amorphous Ga2O3, Ga atom (neighbours O at 1.81, 1.83, 1.84 and 2.02 Å; nearest metal Ga at 2.88 Å; 4.67 Å from the defect) at an O vacancy holding one H (charge 0; as H on metal; the missing O was bonded to 3 Ga; nearest metals Ga at 1.8 Å, Ga at 2.0 Å, Ga at 2.6 Å, Ga at 2.7 Å and Ga at 3.0 Å)
functional: LAK on r2SCAN geometries
remark: a learned potential made the glass; it may ionize in a larger cell; this form is never the stable one in HSE06
net s spin on the atom (in its PAW sphere): 0.008 electrons
net p spin on the atom (in its PAW sphere): 0.006 electrons
net d spin on the atom (in its PAW sphere): 0.004 electrons

amorphous Ga-Zn oxide (Ga:Zn = 1:5), Zn atom (neighbours O at 1.91, 1.93 and 1.93 Å; nearest metal Zn at 2.95 Å; 1.92 Å from the defect) at an O vacancy (charge +1; the missing O was bonded to 4 Zn; nearest metals Zn at 1.7 Å, Zn at 1.9 Å, Zn at 2.1 Å, Zn at 2.5 Å and Zn at 3.4 Å)
functional: LAK on r2SCAN geometries
remark: a learned potential made the glass; this form is never the stable one in HSE06
net s spin on the atom (in its PAW sphere): 0.004 electrons
net p spin on the atom (in its PAW sphere): 0.016 electrons
net d spin on the atom (in its PAW sphere): 0.012 electrons

amorphous InGaZnO4 generated with a cooling rate of 3 K/ps, Ga atom (neighbours O at 1.82, 1.85 and 1.87 Å; nearest metal Zn at 3.04 Å; 1.8 Å from the defect) with the most spin in its sphere at an O vacancy (charge +1; the missing O was bonded to 1 In and 2 Ga; nearest metals Ga at 1.8 Å, Ga at 2.0 Å, In at 2.5 Å, In at 3.2 Å and Ga at 3.7 Å)
functional: HSE06 on r2SCAN geometries
remark: a learned potential made the glass; this form is never the stable one in HSE06
net s spin on the atom (in its PAW sphere): 0.054 electrons
net p spin on the atom (in its PAW sphere): 0.078 electrons
net d spin on the atom (in its PAW sphere): 0.012 electrons

amorphous 5:1:6 indium-gallium-zinc oxide, In atom (neighbours O at 2.08, 2.10, 2.18 and 2.35 Å; H at 1.78 Å; nearest metal Zn at 3.07 Å; 1.78 Å from the defect) at an O vacancy holding one H (charge 0; as H on metal; the missing O was bonded to 2 In and 2 Zn; nearest metals In at 2.0 Å, Zn at 2.0 Å, In at 2.2 Å, Zn at 2.7 Å and Ga at 3.6 Å)
functional: r²SCAN
remark: a learned potential made the glass; this form is never the stable one in HSE06
net s spin on the atom (in its PAW sphere): -0.004 electrons
net p spin on the atom (in its PAW sphere): 0.005 electrons
net d spin on the atom (in its PAW sphere): 0.008 electrons

indium gallium oxide (amorphous, 1 In per 2 Ga), Ga atom (neighbours O at 1.81, 1.83 and 1.84 Å; nearest metal In at 2.81 Å; 2.96 Å from the defect) at an O vacancy holding one H (charge 0; as H on metal; the missing O was bonded to 3 In and 1 Ga; nearest metals Ga at 1.8 Å, In at 2.2 Å, In at 2.4 Å, In at 2.8 Å and Ga at 3.0 Å)
functional: HSE06 on r2SCAN geometries
remark: a learned potential made the glass; this form is never the stable one in HSE06
net s spin on the atom (in its PAW sphere): 0.050 electrons
net p spin on the atom (in its PAW sphere): 0.081 electrons
net d spin on the atom (in its PAW sphere): 0.021 electrons

indium zinc oxide (amorphous, 1 In per 2 Zn), In atom (neighbours O at 2.05, 2.07, 2.08 and 2.30 Å; nearest metal Zn at 2.86 Å; 2.09 Å from the defect) at an O vacancy (charge +1; the missing O was bonded to 2 In and 1 Zn; nearest metals Zn at 1.7 Å, In at 2.1 Å, In at 2.1 Å, Zn at 2.9 Å and Zn at 3.2 Å)
functional: LAK on r2SCAN geometries
remark: a learned potential made the glass; this form is never the stable one in HSE06
net s spin on the atom (in its PAW sphere): 0.020 electrons
net p spin on the atom (in its PAW sphere): 0.034 electrons
net d spin on the atom (in its PAW sphere): 0.011 electrons

indium zinc oxide (amorphous, 1 In per 3 Zn), Zn atom (neighbours O at 1.97, 2.02, 2.03 and 2.05 Å; H at 1.71 Å; nearest metal Zn at 2.79 Å; 1.71 Å from the defect) at interstitial H (charge 0; as H on metal; nearest metals Zn at 1.7 Å, Zn at 2.1 Å, Zn at 2.5 Å, Zn at 2.8 Å and Zn at 3.1 Å)
functional: HSE06 on r2SCAN geometries
remark: a learned potential made the glass; the structure isn't a minimum in HSE06; this form is never the stable one in HSE06
net s spin on the atom (in its PAW sphere): -0.008 electrons
net p spin on the atom (in its PAW sphere): 0.005 electrons
net d spin on the atom (in its PAW sphere): 0.087 electrons

gallium zinc oxide (amorphous, 5 Ga per 1 Zn), O atom (neighbours Ga at 1.86 Å (which has 4 O), Ga at 1.90 Å (4 O), Ga at 2.08 Å (5 O); 1.71 Å from the defect) at an O vacancy (charge +1; the missing O was bonded to 2 Ga and 1 Zn; nearest metals Ga at 1.7 Å, Ga at 2.5 Å, Zn at 2.8 Å, Ga at 3.4 Å and Ga at 3.6 Å)
functional: r²SCAN
remark: a learned potential made the glass; it may ionize in a larger cell; this form is never the stable one in HSE06
net s spin on the atom (in its PAW sphere): 0.014 electrons
net p spin on the atom (in its PAW sphere): 0.041 electrons

amorphous 1:4:1 indium-gallium-zinc oxide, Ga atom (neighbours O at 1.86, 1.88, 2.14, 2.14 and 2.33 Å; nearest metal Ga at 2.68 Å; 3.41 Å from the defect) at an O vacancy holding one H (charge 0; as H on metal; the missing O was bonded to 2 Ga; nearest metals Ga at 1.8 Å, Ga at 2.5 Å, Zn at 2.7 Å, Ga at 2.8 Å and Zn at 3.0 Å)
functional: HSE06 on r2SCAN geometries
remark: a learned potential made the glass; this form is never the stable one in HSE06
net s spin on the atom (in its PAW sphere): 0.033 electrons
net p spin on the atom (in its PAW sphere): 0.030 electrons
net d spin on the atom (in its PAW sphere): 0.016 electrons

indium zinc oxide (amorphous, 1 In per 1 Zn), Zn atom (neighbours O at 2.03, 2.05, 2.06 and 2.08 Å; H at 1.82 Å; nearest metal Zn at 2.97 Å; 1.82 Å from the defect) at interstitial H (charge 0; as H on metal; nearest metals Zn at 1.8 Å, Zn at 1.8 Å, Zn at 2.9 Å, Zn at 3.1 Å and In at 3.6 Å)
functional: r²SCAN
remark: a learned potential made the glass; this form is never the stable one in HSE06
net s spin on the atom (in its PAW sphere): -0.009 electrons
net p spin on the atom (in its PAW sphere): 0.007 electrons
net d spin on the atom (in its PAW sphere): 0.053 electrons

amorphous In-Ga-Zn oxide (In:Ga:Zn = 1:1:4), Zn atom (neighbours O at 1.90, 1.91 and 1.98 Å; nearest metal Zn at 2.86 Å; 2.0 Å from the defect) at an O vacancy (charge +1; the missing O was bonded to 4 Zn; nearest metals Zn at 1.8 Å, Zn at 1.9 Å, Zn at 2.0 Å, Zn at 2.3 Å and Ga at 3.5 Å)
functional: HSE06 on r2SCAN geometries
remark: a learned potential made the glass; this form is never the stable one in HSE06
net s spin on the atom (in its PAW sphere): 0.008 electrons
net p spin on the atom (in its PAW sphere): 0.025 electrons
net d spin on the atom (in its PAW sphere): 0.011 electrons

amorphous 1:1:2 indium-gallium-zinc oxide, In atom (neighbours O at 2.06, 2.08, 2.19 and 2.26 Å; H at 1.81 Å; nearest metal Zn at 2.85 Å; 1.81 Å from the defect) at an O vacancy holding two H (charge +1; as two H on metals; the missing O was bonded to 1 In and 3 Zn; nearest metals Zn at 1.8 Å, Zn at 2.1 Å, In at 2.1 Å, Zn at 2.6 Å and Zn at 3.5 Å)
functional: r²SCAN
remark: a learned potential made the glass; this form is never the stable one in HSE06
net s spin on the atom (in its PAW sphere): 0.010 electrons
net p spin on the atom (in its PAW sphere): 0.022 electrons
net d spin on the atom (in its PAW sphere): 0.011 electrons

amorphous 1:2:1 indium-gallium-zinc oxide, Ga atom (neighbours O at 1.82, 1.82, 1.87 and 1.88 Å; nearest metal Ga at 3.08 Å; 4.44 Å from the defect) at interstitial H (charge 0; as H on metal; nearest metals Zn at 1.9 Å, Ga at 2.7 Å, Ga at 3.0 Å, Ga at 3.2 Å and Zn at 3.4 Å)
functional: HSE06 on r2SCAN geometries
remark: a learned potential made the glass; the structure isn't a minimum in HSE06; this form is never the stable one in HSE06
net s spin on the atom (in its PAW sphere): 0.001 electrons
net p spin on the atom (in its PAW sphere): 0.003 electrons
net d spin on the atom (in its PAW sphere): 0.001 electrons

amorphous 5:1:3 indium-gallium-zinc oxide, In atom (neighbours O at 2.06, 2.13 and 2.17 Å; nearest metal Zn at 2.71 Å; 2.14 Å from the defect) with the most spin in its sphere at an O vacancy holding one H (charge 0; as H on metal; the missing O was bonded to 2 In, 1 Ga and 1 Zn; nearest metals Ga at 2.0 Å, In at 2.1 Å, In at 2.2 Å, Zn at 2.4 Å and In at 3.4 Å)
functional: r²SCAN
remark: a learned potential made the glass; this form is never the stable one in HSE06
net s spin on the atom (in its PAW sphere): 0.162 electrons
net p spin on the atom (in its PAW sphere): 0.103 electrons
net d spin on the atom (in its PAW sphere): -0.003 electrons

amorphous In-Zn oxide (In:Zn = 1:5), Zn atom (neighbours O at 1.95, 1.98, 2.01 and 2.26 Å; nearest metal Zn at 2.83 Å; 2.08 Å from the defect) at an O vacancy (charge +1; the missing O was bonded to 2 In and 2 Zn; nearest metals In at 2.0 Å, Zn at 2.1 Å, In at 2.5 Å, Zn at 2.6 Å and Zn at 3.4 Å)
functional: r²SCAN
remark: a learned potential made the glass; it may ionize in a larger cell; this form is never the stable one in HSE06
net s spin on the atom (in its PAW sphere): 0.003 electrons
net p spin on the atom (in its PAW sphere): 0.003 electrons
net d spin on the atom (in its PAW sphere): 0.004 electrons

amorphous 1:3:2 indium-gallium-zinc oxide, O atom (neighbours Ga at 1.90 Å (which has 3 O), Ga at 1.93 Å (4 O), Zn at 2.11 Å (4 O), Ga at 2.21 Å (5 O); 2.8 Å from the defect) at an O vacancy (charge +1; the missing O was bonded to 1 Ga and 3 Zn; nearest metals Zn at 1.4 Å, Ga at 1.6 Å, Ga at 3.2 Å, Zn at 3.2 Å and Ga at 3.6 Å)
functional: LAK on r2SCAN geometries
remark: a learned potential made the glass; this form is never the stable one in HSE06
net s spin on the atom (in its PAW sphere): 0.004 electrons
net p spin on the atom (in its PAW sphere): 0.051 electrons

indium gallium oxide (amorphous, 1 In per 5 Ga), In atom (neighbours O at 2.10, 2.14, 2.16, 2.16, 2.17 and 2.34 Å; nearest metal Ga at 2.95 Å; 4.62 Å from the defect) at an O vacancy (charge +1; the missing O was bonded to 3 Ga; nearest metals Ga at 1.5 Å, Ga at 2.4 Å, Ga at 2.7 Å, Ga at 2.8 Å and Ga at 3.1 Å)
functional: LAK on r2SCAN geometries
remark: a learned potential made the glass; it may ionize in a larger cell; this form is never the stable one in HSE06
net s spin on the atom (in its PAW sphere): 0.011 electrons
net p spin on the atom (in its PAW sphere): 0.004 electrons
net d spin on the atom (in its PAW sphere): 0.001 electrons

indium gallium oxide (amorphous, 2 In per 1 Ga), In atom (neighbours O at 1.95, 2.03, 2.04 and 2.07 Å; nearest metal In at 3.12 Å; 4.68 Å from the defect) at an O vacancy (charge +1; the missing O was bonded to 2 In and 1 Ga; nearest metals Ga at 1.9 Å, In at 2.0 Å, In at 2.7 Å, In at 3.3 Å and In at 3.5 Å)
functional: LAK on r2SCAN geometries
remark: a learned potential made the glass; it may ionize in a larger cell; this form is never the stable one in HSE06
net s spin on the atom (in its PAW sphere): 0.002 electrons
net p spin on the atom (in its PAW sphere): 0.001 electrons
net d spin on the atom (in its PAW sphere): 0.000 electrons

amorphous In-Ga-Zn oxide (In:Ga:Zn = 3:2:1), H atom (neighbours Ga at 1.64 Å (which has 3 O), Zn at 1.80 Å (4 O); nearest O at 2.60 and 2.60 Å) at an O vacancy holding one H (charge 0; as H on metal; the missing O was bonded to 1 In, 1 Ga and 1 Zn; nearest metals Zn at 1.9 Å, Ga at 1.9 Å, In at 2.2 Å, Ga at 3.3 Å and Ga at 3.8 Å)
functional: r²SCAN
remark: a learned potential made the glass; this form is never the stable one in HSE06
net s spin on the atom (in its PAW sphere): 0.010 electrons

gallium zinc oxide (amorphous, 2 Ga per 1 Zn), Ga atom (neighbours O at 1.81, 1.85, 1.88 and 1.88 Å; nearest metal Ga at 3.01 Å; 4.17 Å from the defect) at an O vacancy (charge +1; the missing O was bonded to 2 Ga and 1 Zn; nearest metals Ga at 1.5 Å, Zn at 2.3 Å, Ga at 2.4 Å, Ga at 3.0 Å and Ga at 3.1 Å)
functional: LAK on r2SCAN geometries
remark: a learned potential made the glass; this form is never the stable one in HSE06
net s spin on the atom (in its PAW sphere): 0.002 electrons
net p spin on the atom (in its PAW sphere): 0.003 electrons
net d spin on the atom (in its PAW sphere): 0.001 electrons

amorphous Ga-Zn oxide (Ga:Zn = 1:1), O atom (neighbours Ga at 1.86 Å (which has 4 O), Ga at 1.88 Å (4 O), Zn at 2.12 Å (5 O); H at 2.27 Å; 2.27 Å from the defect) at interstitial H (charge 0; as H on metal; nearest metals Zn at 1.8 Å, Zn at 1.9 Å, Ga at 2.5 Å, Ga at 3.2 Å and Zn at 3.5 Å)
functional: r²SCAN
remark: a learned potential made the glass; the structure isn't a minimum in HSE06; this form is never the stable one in HSE06
net s spin on the atom (in its PAW sphere): 0.003 electrons
net p spin on the atom (in its PAW sphere): 0.083 electrons

amorphous 2:1:3 indium-gallium-zinc oxide, O atom (neighbours Zn at 1.95 Å (which has 4 O), Zn at 2.01 Å (4 O), Zn at 2.08 Å (4 O), Ga at 2.10 Å (4 O); 2.51 Å from the defect) at an O vacancy (charge +1; the missing O was bonded to 2 In, 1 Ga and 1 Zn; nearest metals Ga at 1.8 Å, In at 2.3 Å, In at 2.4 Å, Zn at 2.5 Å and Ga at 3.2 Å)
functional: LAK on r2SCAN geometries
remark: a learned potential made the glass; it may ionize in a larger cell; this form is never the stable one in HSE06
net s spin on the atom (in its PAW sphere): 0.006 electrons
net p spin on the atom (in its PAW sphere): 0.034 electrons

amorphous In-Ga-Zn oxide (In:Ga:Zn = 4:1:1), O atom (neighbours Zn at 1.94 Å (which has 4 O), Zn at 2.00 Å (4 O), Zn at 2.16 Å (5 O), In at 2.18 Å (6 O); H at 2.21 Å; 2.21 Å from the defect) with the most spin in its sphere at interstitial H (charge 0; as H on metal; nearest metals Zn at 1.7 Å, In at 2.7 Å, In at 2.7 Å, In at 2.8 Å and In at 3.0 Å)
functional: r²SCAN
remark: a learned potential made the glass; this form is never the stable one in HSE06
net s spin on the atom (in its PAW sphere): 0.007 electrons
net p spin on the atom (in its PAW sphere): 0.232 electrons